Calculated properties

With DFT-r2SCAN, we obtain for Ga2ZnCu4Sc (space group R-3m, #166) a states at the Fermi level of 0.43 per eV per atom.
With DFT-r2SCAN, we obtain for GaAu5La6 (space group Immm, #71) a states at the Fermi level of 0.70 per eV per atom.